Relaxed structures from a DFT study of the reaction CH3OH* → CH2OH* + H* on Ru(10-15) precovered with 0.6 cymene per nm²

They can include metastable forms and reference structures, such as a clean host or a free molecule. Learned potentials proposed many of the starting structures, and made any amorphous part.

A slab (C10H14Ru100), relaxed in rev-vdW-DF2 with the first 50 atoms held:
124
Lattice="14.2115 0 0 -6.4626 11.9131 0 0 0 25" pbc="T T F"
Ru 7.378 0.919 6
Ru 6.086 3.301 6
Ru 4.793 5.684 6
Ru 3.501 8.067 6
Ru 2.208 10.449 6
Ru 0.273 0.148 6.134
Ru -1.02 2.53 6.134
Ru -2.312 4.913 6.134
Ru -3.605 7.296 6.134
Ru -4.897 9.678 6.134
Ru 4.793 1.058 6.803
Ru 3.501 3.441 6.803
Ru 2.208 5.824 6.803
Ru 0.916 8.206 6.803
Ru -0.377 10.589 6.803
Ru 11.899 0.287 6.937
Ru 10.607 2.67 6.937
Ru 9.314 5.053 6.937
Ru 8.022 7.435 6.937
Ru 6.729 9.818 6.937
Ru 2.208 1.198 7.607
Ru 0.916 3.581 7.607
Ru -0.377 5.963 7.607
Ru -1.669 8.346 7.607
Ru -2.962 10.729 7.607
Ru 9.314 0.427 7.741
Ru 8.022 2.81 7.741
Ru 6.729 5.192 7.741
Ru 5.437 7.575 7.741
Ru 4.144 9.957 7.741
Ru -0.377 1.338 8.411
Ru -1.669 3.72 8.411
Ru -2.962 6.103 8.411
Ru -4.254 8.485 8.411
Ru -5.547 10.868 8.411
Ru 6.729 0.567 8.544
Ru 5.437 2.949 8.544
Ru 4.144 5.332 8.544
Ru 2.852 7.714 8.544
Ru 1.559 10.097 8.544
Ru 11.25 1.477 9.214
Ru 9.957 3.86 9.214
Ru 8.665 6.242 9.214
Ru 7.372 8.625 9.214
Ru 6.08 11.008 9.214
Ru 4.144 0.706 9.348
Ru 2.852 3.089 9.348
Ru 1.559 5.471 9.348
Ru 0.267 7.854 9.348
Ru -1.026 10.237 9.348
Ru 8.672 1.619 10.01
Ru 7.375 4.003 10.005
Ru 6.086 6.39 10.012
Ru 4.797 8.771 10.013
Ru 3.505 11.15 10.013
Ru 1.571 0.853 10.111
Ru 0.277 3.235 10.124
Ru -1.017 5.613 10.123
Ru -2.309 7.994 10.122
Ru -3.598 10.38 10.121
Ru 6.08 1.76 10.797
Ru 4.787 4.14 10.798
Ru 3.497 6.523 10.797
Ru 2.201 8.906 10.797
Ru 0.91 11.291 10.798
Ru 13.177 0.979 10.939
Ru 11.885 3.367 10.946
Ru 10.601 5.755 10.933
Ru 7.998 10.51 10.937
Ru 9.296 8.116 10.952
Ru 2.186 4.269 11.65
Ru 0.887 6.648 11.648
Ru -0.404 9.041 11.65
Ru -1.691 11.422 11.647
Ru 10.584 1.117 11.722
Ru 3.479 1.888 11.651
Ru 9.284 3.482 11.71
Ru 7.988 5.89 11.716
Ru 6.71 8.266 11.738
Ru 5.414 10.647 11.745
Ru 0.879 2.013 12.332
Ru -0.402 4.385 12.332
Ru -1.656 6.817 12.329
Ru -3.01 9.197 12.322
Ru -4.298 11.558 12.326
Ru 7.97 1.244 12.474
Ru 6.674 3.622 12.473
Ru 5.385 6.005 12.473
Ru 4.089 8.389 12.474
Ru 2.797 10.773 12.474
Ru 12.605 2.188 13.11
Ru 11.284 4.574 13.134
Ru 8.706 9.394 13.085
Ru 7.423 11.721 13.085
Ru 5.49 1.434 13.237
Ru 4.193 3.821 13.237
Ru 2.894 6.201 13.234
Ru 10.001 6.99 13.17
Ru 1.607 8.58 13.236
Ru 0.316 10.961 13.236
H 11.446 1.464 14.583
H 8.5 4.463 14.785
C 9.405 5.063 14.924
C -2.551 6.623 15.048
H -1.64 7.234 15.071
C 10.635 4.364 15.191
C -2.397 5.186 15.169
C 9.244 6.467 15.151
C -3.797 7.285 15.302
H 12.688 2.573 15.439
H 8.247 6.865 15.353
C 11.709 2.055 15.514
H 9.62 2.526 15.486
H -1.427 4.805 15.496
H -3.018 9.291 15.519
H -4.793 9.178 15.652
C 10.551 2.998 15.852
C -3.842 8.665 15.892
H 11.839 1.265 16.269
H -3.765 8.613 16.993
C 10.428 3.192 17.374
H 9.588 3.858 17.618
H 11.347 3.637 17.786
H 10.258 2.227 17.875
